r2SCAN+rVV10 predicts that the point defect Mn_{Ir} in Ca2IrRh3 (R-3m, #166) (1 in every 4 substituted) has an average DOS within approximately ±0.4 eV of the Fermi level of 0.815 states/eV per atom, a spin polarisation of the electronic states near the Fermi level of -4.17 %, a total spin magnetic moment of the cell of 5.451 Bohr magnetons and a maximum local spin moment of 3.935 Bohr magnetons.
MS-PBEl predicts that the point defect V_{Pt}^× (site 3 of 3) in Th3Pt4 (R-3, #148) (supercell size: 28 atoms) has an average DOS within approximately ±0.4 eV of the Fermi level of 0.684 states/eV per atom.
DFT-r2SCAN gives Y3NpSb4 (Pm-3m, #221) an average DOS within approximately ±0.4 eV of the Fermi level of 0.544 states/eV per atom, a spin polarisation of the electronic states near the Fermi level of 77.60 %, a maximum local spin moment of 3.659 Bohr magnetons and an E_mix (ref. NpSb and YSb, both Fm-3m) of 4.055 meV/atom.
r2SCAN+rVV10 predicts that Co3Cu2Al8 (Cmmm) has an average DOS within approximately ±0.4 eV of the Fermi level of 0.350 states/eV per atom.
DFT-HSE06 predicts that a neutral Sn-on-In antisite in Ni3InSnS2 (R-3m) (28-atom cell) has an average DOS within approximately ±0.4 eV of the Fermi level of 0.279 states/eV per atom.
DFT-PBEsol gives the point defect V_{As}^× in CaCo2As2 (I4/mmm, #139) (supercell size: 25 atoms) an average DOS within approximately ±0.4 eV of the Fermi level of 0.767 states/eV per atom, a spin polarisation of the electronic states near the Fermi level of 8.41 %, a total spin magnetic moment of the cell of 3.327 Bohr magnetons and a maximum local spin moment of 0.473 Bohr magnetons.
DFT-r2SCAN gives the point defect Kr_{i}^× in EuMg2Sb2 (P-3m1, #164) (supercell size: 30 atoms) an average DOS within approximately ±0.4 eV of the Fermi level of 1.230 states/eV per atom, a spin polarisation of the electronic states near the Fermi level of 98.52 %, a total spin magnetic moment of the cell of 42 Bohr magnetons and a maximum local spin moment of 6.582 Bohr magnetons.
DFT-PBEsol predicts that the point defect Mn_{W} in D019 WCo3 (P6_3/mmc, #194) (1 in every 6 substituted) has an average DOS within approximately ±0.4 eV of the Fermi level of 1.021 states/eV per atom, a spin polarisation of the electronic states near the Fermi level of 14.10 %, a total spin magnetic moment of the cell of 5.935 Bohr magnetons and a maximum local spin moment of 1.790 Bohr magnetons.
GAM gives a neutral Si vacancy (next to 1 Co, 3 Ni and 6 Si) in Ti2CoNi2Si10 (R-3m) (45-atom cell) an average DOS within approximately ±0.4 eV of the Fermi level of 0.344 states/eV per atom.
rVV10 gives Ba3Al5 (P6_3/mmc, #194) an average DOS within approximately ±0.4 eV of the Fermi level of 0.506 states/eV per atom.
GAM gives Sc6Ag5Cu (Immm) an average DOS within approximately ±0.4 eV of the Fermi level of 1.232 states/eV per atom.
DFT-PBEsol gives the point defect Cu_{Si}^× in Cu2SiSe4 (I-42m, #121) (supercell size: 35 atoms) an average DOS within approximately ±0.4 eV of the Fermi level of 0.666 states/eV per atom.
N12 gives ScNiZn4 (Pmma, #51) an average DOS within approximately ±0.4 eV of the Fermi level of 0.513 states/eV per atom.
DFT-PBEsol predicts that Rh3Co5 (I-4m2, #119) has an average DOS within approximately ±0.4 eV of the Fermi level of 1.484 states/eV per atom, a spin polarisation of the electronic states near the Fermi level of -20.03 % and a maximum local spin moment of 1.618 Bohr magnetons.
DFT-PBEsol predicts that WVO4 (Pmn21) has an average DOS within approximately ±0.4 eV of the Fermi level of 0.463 states/eV per atom, a spin polarisation of the electronic states near the Fermi level of 34.45 % and a maximum local spin moment of 1.152 Bohr magnetons.
DFT-HSE06 gives Zr5AlSb3 (P6_3/mcm, #193) an average DOS within approximately ±0.4 eV of the Fermi level of 0.370 states/eV per atom.